Calculations on the (100) surface plane of Fe2CeP2 (I4/mmm) (7.6 Å film) with DFT-r2SCAN yield an average nearest-neighbor distance ⟨dNN⟩ of 2.313 Å, a z_max − z_min of the slab's atomic positions of 5.974 Å and a shortest nearest-neighbor distance of 2.138 Å.
With SevenNet-l3i5 (machine-learned potential), we obtain for a neutral Si vacancy in MgNiSi (I4/mmm) (30-atom cell, from the pure elements) a defect formation energy of 1.58 eV.
With DFT (LDA), we obtain for the (10-10) surface of Pb5CdS6 (P-3m1) (10.7 Å film) an ionization energy of 5.13 eV.
Calculations on ZrMoN2 (R-3) with r2SCAN+SOC yield a DOS within ~0.4 eV of EF of 0.304 states/eV per atom.
With DFT-r2SCAN, we obtain for the (100) surface plane of Rh2Si (Pnma) (5.4 Å film) a computed energy gap of 0.00 eV.
Calculations on a sheet of HfZrSnSe6 (R3) (1 layer) with DFT-PBEsol yield an ionization energy of 5.83 eV.
With PBEsol+DMFT, we obtain for Zr substituting for Y in Y2Fe3Al (R-3m) (1 in 8) a maximum PM-phase persistent d-shell moment of 1.245 μB and a maximum instantaneous local moment of a d shell of 2.107 μB.
With DFT-PBEsol, we obtain for the neutral v_S defect in Al2AgLiS4 (I-42m) (40-atom cell, from the pure elements) a defect formation energy of 3.07 eV.
With DFT-PBEsol, we obtain for Pb2SSe (P4/mmm) a computed HOMO-LUMO gap of 0.062 eV.
Calculations on the neutral v_In defect (site 2 of 3) in In6NPAs4 (C2) (36-atom cell, from the pure elements) with DFT-PBEsol yield a defect formation energy of 3.20 eV.
With DFT-HSE06, we obtain for the Sn_Ge defect in Al3ZnSc3Ge2 (P31m) (1 in 6) a DOS within ~0.4 eV of EF of 0.359 states/eV per atom.
With DFT-PBEsol, we obtain for ordered Sr3As1.5P0.5 (Cm) a cell volume per atom of 31.2 Å3/atom.
With DFT-HSE06, we obtain for the Ge_In defect (next to 1 As and 3 Sb) in AlIn3As2Sb2 (R3m) (1 in 12) (remark: doubtful: it includes the strain energy of another functional's geometry) a substitution energy of 1.05 eV.
Calculations on the neutral v_Si defect in SnGeSi2O8 (P2/m) (48-atom cell) with DFT-PBEsol (remark: doubtful: the moment doesn't fit the electron count, so bands are partly filled on this k-mesh) yield a net spin magnetisation per cell of 3.444 μB and a maximum local spin moment of 0.443 μB.
With PET-OMat-S (machine-learned potential), we obtain for a neutral Al-on-In antisite (site 2 of 2) in In3AlP2Sb2 (Amm2) (32-atom cell, from the pure elements) a defect formation energy of -0.33 eV.
With DFT-r2SCAN, we obtain for SnBa3Cl2 (Immm) an enthalpy of formation of -1.78 eV atom⁻¹.
With DFT-PBEsol, we obtain for the Sb_S defect in Ba3SSe2 (C2/c) (1 in 6) a computed max. energy gap near EF of 0.984 eV and a computed HOMO-LUMO gap of 0.000 eV.
Calculations on the Al_Ge defect in Zn2Rh4TiGe (P4/mmm) (1 in 4) with DFT-r2SCAN yield a substitution energy of -1.50 eV.
With DFT (LDA), we obtain for TiMo3Te8 (Pmm2) a DOS within ~0.4 eV of EF of 0.457 states/eV per atom.
Calculations on a (110) surface slab of NbTi (about 10 Å thick) with HSE12s yield a computed energy gap of 0.00 eV.
Calculations on the Ni_Pt defect (next to 8 Pt and 4 V) in Pt3V2 (I4/mmm) (1 in 15) with DFT-PBEsol yield a substitution energy of 0.56 eV.
Calculations on Sb substituting for Si in Nb5Si3 (P63/mcm) (1 in 12) with DFT-HSE06 yield a substitution energy of 1.30 eV.
With DFT-r2SCAN, we obtain for the (100) surface plane of MnMgRbCl6 (C2) (6.5 Å film) a surface energy γ of 0.15 J m-2.
Calculations on the Si_Al defect (site 2 of 2) in Al3Pt12Nb (P4/mmm) (1 in 6) with DFT-r2SCAN yield a substitution energy of 1.38 eV.